With LAK, we obtain for C<sub>26</sub>H<sub>10</sub>F<sub>2</sub>N<sub>4</sub>S<sub>2</sub> (#2) (at 2 GPa) a computed smallest direct gap of 0.591 eV.